stepped Ir(211) with one Ir atom at a depth of 4.6 Å replaced by Ti by rev-vdW-DF2 => height h of Ti above the top atoms of the bare surface -4.59 angstrom, displacement Δr of Ti from its nominal lattice site 0.02 angstrom, distance from the titanium atom to its nearest iridium neighbor 2.69 angstrom, AIM atomic charge q_Ti 1.43 e, maximum atomic displacement d_max in the host 0.03 angstrom
substitutional Ti at a site 2.1 Å below the Ru(0001) surface by rev-vdW-DF2 => height h of Ti above the top atoms of the bare surface -2.00 angstrom, displacement Δr of Ti from its nominal lattice site 0.06 angstrom, distance from the titanium atom to its nearest ruthenium neighbor 2.56 angstrom, AIM atomic charge q_Ti 1.29 e, maximum atomic displacement d_max in the host 0.03 angstrom
Ti in place of one Si atom in the top plane of the Si-terminated TaSi2(10-12) surface by rev-vdW-DF2 => height h of Ti above the top atoms of the bare surface 0.31 angstrom, displacement Δr of Ti from its nominal lattice site 0.69 angstrom, distance from the titanium atom to its nearest silicon neighbor 2.51 angstrom, distance from the titanium atom to its nearest tantalum neighbor 2.67 angstrom, AIM atomic charge q_Ti 0.78 e, maximum atomic displacement d_max in the host 0.21 angstrom
single Ti-for-Co substitution 4.1 Å under the mixed Al–Co termination of CoAl(110) by rev-vdW-DF2 => height h of Ti above the top atoms of the bare surface -3.99 angstrom, displacement Δr of Ti from its nominal lattice site 0.15 angstrom, distance from the titanium atom to its nearest aluminum neighbor 2.57 angstrom, distance from the titanium atom to its nearest cobalt neighbor 2.64 angstrom, AIM atomic charge q_Ti 0.88 e, maximum atomic displacement d_max in the host 0.24 angstrom
substitutional Ti at a top-layer Sc site of the Sc-terminated ScSi(010) surface, axes c < a < b by rev-vdW-DF2 => height h of Ti above the top atoms of the bare surface -0.24 angstrom, displacement Δr of Ti from its nominal lattice site 0.24 angstrom, distance from the titanium atom to its nearest silicon neighbor 2.66 angstrom, distance from the titanium atom to its nearest scandium neighbor 3.01 angstrom, AIM atomic charge q_Ti 1.02 e, maximum atomic displacement d_max in the host 0.06 angstrom
Si-terminated NbSi2(10-12) with one Nb atom 3.3 Å below the surface replaced by Ti by rev-vdW-DF2 => height h of Ti above the top atoms of the bare surface -3.29 angstrom, displacement Δr of Ti from its nominal lattice site 0.01 angstrom, distance from the titanium atom to its nearest silicon neighbor 2.58 angstrom, AIM atomic charge q_Ti 1.13 e, maximum atomic displacement d_max in the host 0.06 angstrom
Ti in place of one Ni atom 4.0 Å below the ferromagnetic Ni(111) surface by rev-vdW-DF2 => height h of Ti above the top atoms of the bare surface -3.97 angstrom, displacement Δr of Ti from its nominal lattice site 0.04 angstrom, distance from the titanium atom to its nearest nickel neighbor 2.48 angstrom, AIM atomic charge q_Ti 1.27 e, change in the slab's magnetic moment -3.8 μB, maximum atomic displacement d_max in the host 0.07 angstrom